Calculated properties

tetragonal W₂N (P4₂/mnm) was studied in HSE06, where its average volume per atom equals 12.3 Å^3/atom. rhombohedral Hf₂Zr₂TiO₁₀ (R3m) was studied in PBEsol, where its hole effective mass (harmonic mean over directions) equals 0.816 m_e. Within HSE06, orthorhombic Ba₂CuPd₃Zn₄ (C222) ([100] axis strained uniaxially by -1%) is found to have an electronic density of states near the Fermi level (within about 0.2 eV) of 0.385 states/eV per atom, an E_strain of 0.267 meV atom⁻¹ and an axial stress under uniaxial loading (tensile positive) of -0.364 GPa. delafossite YCuO₂ (R3̄m) ((101̄0) biaxial strain, ε = +1.2%) was studied in mTASK, where its computed smallest valence-to-conduction band gap at the same k-point equals 3.875 eV. trigonal CsMnFeO₆ (P3̄1m) (cell parameters taken from CsMnOsO₆) was studied in HSE06 (remark: doubtful), where its magnetization M equals 0.56 μ_B/atom. Within PBEsol, tetragonal Hf₂MnIr₂NiAl₂ (P4̄m2) is found to have a C33 of 285.8 GPa, a C44 of 98.57 GPa, a Poisson's ratio (Voigt–Reuss–Hill average) of 0.322, a longitudinal sound velocity v_l (polycrystalline) of 4.963 km/s, a S-wave velocity of the polycrystalline material of 2.542 km/s and a θ_D from the mean sound velocity of 347.3 K. cubic CaZrO₃ was studied in HSE06, where its computed smallest valence-to-conduction band gap at the same k-point equals 5.337 eV. Within GW (G0W0@PBE), rhombohedral InAlS₃ (R3c) ((0001) biaxial strain, ε = +2%) is found to have a computed band-gap energy of 2.28 eV. Within PBEsol, tetragonal Y₄SnSiS₂ (I4̄m2) is found to have an average volume per atom of 23.5 Å^3/atom. hexagonal Co₂Au₂InSb (P6̄m2) was studied in SevenNet-l3i5 (machine-learned potential), where its average volume per atom equals 16.7 Å^3/atom. Within rMS-RPBEl, YMn2SnSi (I4mm) (remark: not the ground state) is found to have a magnetization M of 0.85 μ_B/atom. MnCu2 (Pnma) was studied in PBEsol, where its electronic density of states near the Fermi level (within about 0.4 eV) equals 0.656 states/eV per atom and its maximum local spin moment equals 3.079 μ_B. Within PBEsol, tetragonal K₂TeO₄ (I4/mmm) is found to have a static dielectric constant of 13.4. monoclinic C₆H₃Cl₂NO₂ (P2₁/m) (under an applied pressure of 6 GPa) was studied in evGW0@r2SCAN, where its computed smallest valence-to-conduction band gap at the same k-point equals 4.740 eV. Within PET-OMAD-S (machine-learned potential), Cd2Mg3S3Se2 (Imm2) is found to have an average volume per atom of 24.7 Å^3/atom. trigonal NaSrRhF₆ (P312) ((0001) biaxial strain, ε = +0.8%) was studied in PBEsol, where its computed band-gap energy equals 2.03 eV. Within r2SCAN, Ni2CuSn (Fm-3m) (+1.5% uniaxial strain along [001]) is found to have a density of 9.583 g cm⁻³, an avg. NN distance r_NN of 2.565 angstrom, a shortest Cu–X distance (X in the first shell) of 2.565 angstrom, a first-shell Cu bond distance (max.) of 2.565 angstrom and an average strain perpendicular to the loading direction of -0.741 %. triclinic Fe₉Se₁₀ (P1̄) was studied in MVS, where its electronic density of states near the Fermi level (within about 0.4 eV) equals 0.718 states/eV per atom, its spin polarization ratio near the Fermi energy equals -18.67 % and its maximum local spin moment equals 3.460 μ_B. Within PBEsol, Al2TaC2 (C2/c) (remark: without LO-TO splitting) is found to have a highest optical phonon frequency at Γ of 751 cm⁻¹. orthorhombic ZrHf₂S (Cmcm) was studied in vdW-DF-cx, where its average volume per atom equals 18.7 Å^3/atom. Within PBEsol, monoclinic TaNi₂Mo₈ (C2/m) is found to have an average volume per atom of 14.7 Å^3/atom. Within optPBE-vdW, hexagonal NaBeP (P6₃/mmc) is found to have an average volume per atom of 17.3 Å^3/atom. Within r2SCAN, wurtzite InN (+3.38% [11̄00]/[112̄0] shear strain) is found to have an avg. NN distance r_NN of 2.159 angstrom, a shortest In–X distance (X in the first shell) of 2.159 angstrom and a first-shell In bond distance (max.) of 2.171 angstrom. tetragonal Mg₄CuGa (I422) ((110) biaxial strain, ε = +1.6%) was studied in vdW-DF-cx (remark: doubtful), where its E_strain equals 3.016 meV atom⁻¹. Within HSE06, Pb3Cd3SSe5 (P3m1) is found to have a computed band-gap energy of 1.50 eV. cubic TaNi₇ (Fm3̄m) ([110] axis strained uniaxially by +3%) was studied in r2SCAN, where its computed band-gap energy equals 0.00 eV. WIrCo2 (Cmcm) was studied in PBEsol+DMFT, where its largest lasting magnetic moment of any d shell in the paramagnetic regime equals 0.249 μ_B, its instantaneous d-shell moment (maximum over sites) equals 1.466 μ_B and its m*/m_band equals 1.425. Within TM, rhombohedral Co₂Ag₂Cu₃ (R3m) (remark: doubtful: it includes the strain energy of another functional's geometry) is found to have a formation energy from the elements of 0.24 eV atom⁻¹. tetragonal KNaMnH₆ (P4/nmm) was studied in PBEsol, where its average volume per atom equals 12.4 Å^3/atom. Within LAK, rhombohedral BaMgAgGa (R3m) ([0001] axis strained uniaxially by +2.4%) is found to have an electronic density of states near the Fermi level (within about 0.2 eV) of 0.602 states/eV per atom and a mean Fermi speed of 3.882 10⁵ m/s. Within r2SCAN, rhombohedral Sc₃AlTe₆ (R3̄) is found to have a formation energy from the elements of -1.17 eV atom⁻¹. trigonal Ga₄Al₂PSb₅ (P3m1) ([11̄00] axis strained uniaxially by +2.25%) was studied in SevenNet-0 (machine-learned potential), where its average volume per atom equals 28.5 Å^3/atom.